| Compound | Space group | Functional | Result |
|---|---|---|---|
| MgIn$_2$IrO$_6$ | R3 | r2SCAN | average partial charge on magnesium by Bader partitioning 1.76 e; average partial charge on indium by Bader partitioning 1.94 e; average partial charge on iridium by Bader partitioning 1.76 e; average partial charge on oxygen by Bader partitioning -1.23 e |
| La$_3$TiBi$_5$ | P6$_3$/mcm | r2SCAN+rVV10 | average partial charge on lanthanum by Bader partitioning 1.43 e; average partial charge on titanium by Bader partitioning 1.18 e; average partial charge on bismuth by Bader partitioning -1.10 e |
| Hf$_4$SnC$_2$Te | P-6m2 | r2SCAN | average partial charge on hafnium by Bader partitioning 1.69 e; average partial charge on tin by Bader partitioning -1.01 e; average partial charge on carbon by Bader partitioning -2.29 e; average partial charge on tellurium by Bader partitioning -1.16 e |
| Ti$_4$VS$_8$ | C2/m | r2SCAN | average partial charge on titanium by Bader partitioning 1.77 e; average partial charge on vanadium by Bader partitioning 1.41 e; average partial charge on sulfur by Bader partitioning -1.06 e |
| La$_2$CoGe$_3$ | P6/mmm | r2SCAN | average partial charge on lanthanum by Bader partitioning 1.49 e; average partial charge on cobalt by Bader partitioning -0.49 e; average partial charge on germanium by Bader partitioning -0.83 e |
| MnC6O6N2H6S2F6 | P-1 | r2SCAN+U+rVV10 | average partial charge on fluorine by Bader partitioning -0.67 e |
| Y2TiPt9 | P4/mmm | r2SCAN | average partial charge on yttrium by Bader partitioning 1.80 e; average partial charge on titanium by Bader partitioning 1.71 e; average partial charge on platinum by Bader partitioning -0.59 e |
| BaMg$_2$In$_3$ | Cmcm | r2SCAN | average partial charge on barium by Bader partitioning 1.22 e; average partial charge on magnesium by Bader partitioning 1.40 e; average partial charge on indium by Bader partitioning -1.34 e |
| C$_{12}$H$_8$N$_4$O$_9$ | P-1 | r2SCAN+rVV10 | average partial charge on carbon by Bader partitioning 0.39 e; average partial charge on hydrogen by Bader partitioning 0.28 e; average partial charge on oxygen by Bader partitioning -0.74 e; average partial charge on nitrogen by Bader partitioning -0.08 e |
| C$_{14}$H$_{18}$CuMo$_4$N$_{10}$O$_{13}$ | P-1 | r2SCAN+rVV10 | average partial charge on copper by Bader partitioning 1.29 e; average partial charge on molybdenum by Bader partitioning 2.77 e; average partial charge on carbon by Bader partitioning 0.51 e; average partial charge on oxygen by Bader partitioning -0.98 e; average partial charge on nitrogen by Bader partitioning -0.92 e; average partial charge on hydrogen by Bader partitioning 0.14 e |
| LaRhGeSi2 | I4mm | r2SCAN | average partial charge on lanthanum by Bader partitioning 1.55 e; average partial charge on rhodium by Bader partitioning -1.37 e; average partial charge on germanium by Bader partitioning -0.56 e; average partial charge on silicon by Bader partitioning 0.19 e |
| YFe$_2$B$_2$C | I4/mmm | r2SCAN | average partial charge on yttrium by Bader partitioning 1.86 e; average partial charge on iron by Bader partitioning 0.21 e; average partial charge on boron by Bader partitioning 0.17 e; average partial charge on carbon by Bader partitioning -2.62 e |
| La$_4$C$_2$Br$_5$ | Immm | r2SCAN+rVV10 | average partial charge on lanthanum by Bader partitioning 1.66 e; average partial charge on carbon by Bader partitioning -1.40 e; average partial charge on bromine by Bader partitioning -0.77 e |
| lithium triniobate | C2/c | r2SCAN | average partial charge on lithium by Bader partitioning 0.92 e; average partial charge on niobium by Bader partitioning 2.88 e; average partial charge on oxygen by Bader partitioning -1.19 e |
| Pb$_2$(AsF$_6$)(HF$_2$)F$_2$ | P-1 | r2SCAN+rVV10 | average partial charge on lead by Bader partitioning 1.65 e; average partial charge on arsenic by Bader partitioning 3.27 e; average partial charge on hydrogen by Bader partitioning 0.74 e; average partial charge on fluorine by Bader partitioning -0.73 e |
| Ni$_3$Pt | Pmmm | r2SCAN | average partial charge on nickel by Bader partitioning 0.18 e; average partial charge on platinum by Bader partitioning -0.55 e |
| C$_8$H$_{20}$Cl$_4$MoO$_2$ | P2$_1$/c | r2SCAN+rVV10 | average partial charge on molybdenum by Bader partitioning 2.06 e; average partial charge on hydrogen by Bader partitioning 0.05 e; average partial charge on carbon by Bader partitioning 0.18 e; average partial charge on oxygen by Bader partitioning -1.09 e; average partial charge on chlorine by Bader partitioning -0.59 e |
| Cu$_5$Sn | C2 | r2SCAN | average partial charge on copper by Bader partitioning -0.06 e; average partial charge on tin by Bader partitioning 0.29 e |
| Sn7Cl2F12 | P-6 | r2SCAN | average partial charge on tin by Bader partitioning 1.61 e; average partial charge on chlorine by Bader partitioning -0.75 e; average partial charge on fluorine by Bader partitioning -0.81 e |
| Ti3PSe3 | I4132 | r2SCAN | average partial charge on titanium by Bader partitioning 1.59 e; average partial charge on phosphorus by Bader partitioning -1.74 e; average partial charge on selenium by Bader partitioning -1.01 e |
| Rh$_3$AuGe$_4$ | Pm | r2SCAN | average partial charge on rhodium by Bader partitioning -0.41 e; average partial charge on gold by Bader partitioning -0.52 e; average partial charge on germanium by Bader partitioning 0.44 e |
| SrCa$_2$Zn$_2$Si$_2$ | R-3m | r2SCAN+rVV10 | average partial charge on strontium by Bader partitioning 1.37 e; average partial charge on calcium by Bader partitioning 0.94 e; average partial charge on zinc by Bader partitioning -0.41 e; average partial charge on silicon by Bader partitioning -1.22 e |
| Y$_2$Pd$_2$Ga | Immm | r2SCAN | average partial charge on yttrium by Bader partitioning 1.65 e; average partial charge on palladium by Bader partitioning -1.36 e; average partial charge on gallium by Bader partitioning -0.56 e |
| Y$_2$Pd$_3$AlGe$_4$ | P-4m2 | r2SCAN | average partial charge on yttrium by Bader partitioning 1.76 e; average partial charge on palladium by Bader partitioning -0.97 e; average partial charge on aluminum by Bader partitioning 1.72 e; average partial charge on germanium by Bader partitioning -0.58 e |
| Nb5Mo4Au | P4/mmm | r2SCAN | average partial charge on niobium by Bader partitioning 0.70 e; average partial charge on molybdenum by Bader partitioning -0.56 e; average partial charge on gold by Bader partitioning -1.25 e |
| CeEuCoH$_6$ | F-43m | r2SCAN | average partial charge on cerium by Bader partitioning 1.67 e; average partial charge on europium by Bader partitioning 1.39 e; average partial charge on cobalt by Bader partitioning 0.30 e; average partial charge on hydrogen by Bader partitioning -0.56 e |
| RbSbO(OH)4 | P-1 | r2SCAN | average partial charge on rubidium by Bader partitioning 0.90 e; average partial charge on antimony by Bader partitioning 3.07 e; average partial charge on oxygen by Bader partitioning -1.29 e; average partial charge on hydrogen by Bader partitioning 0.62 e |
| Rb3TlNp2Se6 | C2/m | r2SCAN+rVV10 | average partial charge on rubidium by Bader partitioning 0.79 e; average partial charge on thallium by Bader partitioning 0.50 e; average partial charge on neptunium by Bader partitioning 1.90 e; average partial charge on selenium by Bader partitioning -1.12 e |
| ZnAlON | Pmc2$_1$ | r2SCAN | average partial charge on zinc by Bader partitioning 1.16 e; average partial charge on aluminum by Bader partitioning 2.51 e; average partial charge on oxygen by Bader partitioning -1.60 e; average partial charge on nitrogen by Bader partitioning -2.07 e |
| Nb$_5$WMo$_6$ | Immm | r2SCAN | average partial charge on niobium by Bader partitioning 0.61 e; average partial charge on tungsten by Bader partitioning -0.30 e; average partial charge on molybdenum by Bader partitioning -0.46 e |
| Ca$_2$Ni$_3$PdSn$_4$ | P-4m2 | r2SCAN | average partial charge on calcium by Bader partitioning 1.42 e; average partial charge on nickel by Bader partitioning -0.60 e; average partial charge on palladium by Bader partitioning -0.84 e; average partial charge on tin by Bader partitioning -0.05 e |
| LaAuAs | P3m1 | r2SCAN | average partial charge on lanthanum by Bader partitioning 1.65 e; average partial charge on gold by Bader partitioning -0.96 e; average partial charge on arsenic by Bader partitioning -0.70 e |